compound  space group  system  theory  result
WMn2B4  Immm  (114) surface  r2SCAN  work function 4.40 eV
BaFe$_{2}$S$_{4}$  No. 70  -  r2SCAN  calculated band gap 1.13 eV
NiAuTe  No. 9  -  r²SCAN+rVV10  calculated band gap 0.00 eV
V5Tc5O24  C2  transition: Curie  HSE06 fit to orders, Monte Carlo  Curie temperature by the fit to orders in HSE06 159 K
K2ZnH2O  Cmcm  -  r2SCAN  net magnetic moment 0.00 μB/atom
Pt2FeAl  I4/mmm  -  r2SCAN  mass that the first step takes up as S 4.2 %
PtSnO  No. 155  -  r²SCAN+rVV10  formation energy -0.81 eV/atom
Mn$_{7}$B$_{3}$  No. 186  -  r2SCAN  formation energy -0.18 eV/atom
Ni$_{3}$MoO$_{6}$  No. 14  -  r²SCAN+U  net magnetic moment 0.00 μB/atom
Ca$_{3}$La$_{2}$N$_{4}$  No. 164  -  r2SCAN  calculated band gap 1.02 eV
TiV$_{4}$CrGa$_{2}$  No. 160  -  r2SCAN  calculated least direct gap 0.36 eV; calculated band gap with spin-orbit coupling 0.38 eV
PdOs$_{2}$O$_{6}$  No. 71  -  r2SCAN  density 9.39 g/cm³; energy above competing phases 40 meV/atom; cohesive energy 5.09 eV/atom